DFT results

1. *CH$_3$N(CH$_2$)CH$_3$ + *O → *CH$_3$N(CH$_2$)CH$_2$ + *OH on Mo(110): optB88-vdW//rev-vdW-DF2 (remark: not checked against measurements) surface reaction energy ΔE, each adsorbate in its own cell 0.71 eV
2. W–ligand bond cleavage in W(CH$_3$C(CH$_2$)(CH$_3$)N)((CH$_3$)$_3$CN)* yielding W((CH$_3$)$_3$CN)* + CH$_3$C(CH$_2$)(CH$_3$)N* on W(110): rev-vdW-DF2 (remark: this method puts whole depositions too far uphill; a ligand is bound by another atom than usual; a bond is so stretched that an adsorbate may be little more than its pieces) surface reaction energy ΔE, each adsorbate in its own cell -0.15 eV